Q: What does PW91 give for Be3 S1 Se2 Te1 Zn1 (Cm) (remark: doubtful: it includes the strain energy of another functional's geometry)?
A: The energy of mixing from Be3ZnSSe3 and Be3ZnSTe3 in the R3m structure is 20.91 meV/atom.